Q: What does r²SCAN give for β-Ag<sub>2</sub>Te (P2<sub>1</sub>/c) (ε<sub>biax</sub> = +0.8% in the (010) plane)?
A: The energy relative to the unstrained cell is 0.887 meV/atom and the mean in-plane stress, positive in tension is 0.775 GPa.

Task: estimate the GGA-PBE result for a two-dimensional structure of ReVSe$_{2}$S$_{2}$ (in-plane uniaxial ε = +0.5%, ⊥ shortest lattice translation).
Answer: energy relative to the unstrained cell 0.208 meV/atom and uniaxial stress, positive in tension 0.537 N/m

Task: estimate the GGA-PBEsol result for SnSi2CGe2 (P3m1) (-1% uniaxial strain along [0001]).
Answer: energy relative to the unstrained cell 1.144 meV/atom and uniaxial stress, positive in tension -1.856 GPa

Task: estimate the PET-OMAD-S (machine-learned potential) result for matlockite-type BaFCl (P4/nmm) (-0.5% uniaxial strain along [110]).
Answer: energy relative to the unstrained cell 0.099 meV/atom and uniaxial stress, positive in tension -0.267 GPa